Calculated properties

Crystal  Symmetry  Method  Result
Ni5GeAs  P4/mmm  DFT (r2SCAN)  bulk modulus 192 GPa
Ga12RhLa4  Im-3m  DFT (r2SCAN)  N(EF) 0.37 per eV per atom
Fe2VTi3  P4/mmm  DFT (r2SCAN)  second-order elastic constant C11 305 GPa; second-order elastic constant C12 72.2 GPa; second-order elastic constant C13 101 GPa; second-order elastic constant C33 300 GPa; second-order elastic constant C44 81.2 GPa; second-order elastic constant C66 71.2 GPa
Ag5Cu2  I4/mmm  DFT (r2SCAN)  lightness (L*) 93; CIELAB red-green coordinate a* 0.00; CIELAB b* 12; metric chroma C*ab 12